Simulation summary

Crystal  System  Theory  Remark  Result
aqueous reaction of water with the In2O3 model cluster In(OH)2(H2O)-OIn(OH)2(H2O) that breaks the In–O bond  neat H₂O, hydrolytic route, 3 added explicit H₂O  LC-ωPBE-D3(BJ)/SMD//B3LYP-D4  this method missed its lab check; the metal has fewer neighbors than in many solids, so may react far more easily than its film; the metal may hold too few waters; ωB97M-V's barriers on metals are below measured ones; forms with a further bridge, which can be much lower, were left out  effective activation Gibbs energy at 25 °C (maximum rise above the lowest preceding minimum, reactants included) 39.6 kJ/mol; log10 k (Eyring, per bond, k in s⁻¹, 25 °C, pure water) 5.9
gas-phase dissociative electron attachment e⁻ + AsCl2(SMe) → AsCl2 + SMe⁻  -  ωB97M-V//ωB97X-D3(BJ)  not checked against measurements  0 K thermochemical limit for the reaction 0.66 eV
M-phase (P21/c) ZrO2 (-111) film with 5 layers of metal ions and vacuum on both sides  each face losing 1 O per 44 Å² and gaining 2 F for every O lost  r2SCAN+rVV10  not checked against measurements  avg. cation Bader charge, cation layer no. 1 from surface, avg. of both faces 2.68 e; avg. cation Bader charge, cation layer no. 2 from surface, avg. of both faces 2.68 e; avg. cation Bader charge, cation layer no. 3 from surface, avg. of both faces 2.67 e
WO2I2 adsorbed on Si-terminated tetragonal WSi2(112)  -  rev-vdW-DF2  this method missed its lab check; the surface itself rearranges; some starts fell apart, so it may be short-lived  chemisorption or physisorption energy (negative if bound) -3.14 eV; formation energy w.r.t. W(s) + HI(g) + H2O(g) + H2(g) -3.90 eV